Q: What does LDA give for Ruddlesden-Popper Ba4Zr3O10 (stress-free) (remark: not checked against measurements)?
A: The energy relative to 3 perovskite BaZrO3 + 1 rock-salt BaO is -191.0 meV per formula unit.